Mg$_2$Zn$_4$Se$_4$STe (space group P1, no. 1) was studied in hybrid DFT (HSE06), where its calculated E$_g$^dir equals 2.782 eV. Within hybrid DFT (HSE06), 4H-SiC is found to have a calculated E$_g$^dir of 4.414 eV. As measured, SiC (cubic, F-43m) has a smallest direct gap of 6.0 eV (300 K). SO$_3$ (space group Pnma, no. 62) was studied in hybrid DFT (HSE06) (remark: doubtful: it relaxed to a cell whose proportions differ from the given one's by over 8%), where its calculated E$_g$^dir equals 2.506 eV. Within rVV10, O1-NiO2 (space group P-3m1) (+0.8% uniaxial strain along [1-100]) (remark: doubtful: it relaxed to a cell whose proportions differ from the given one's by over 8%) is found to have a calculated E$_g$^dir of 0.810 eV.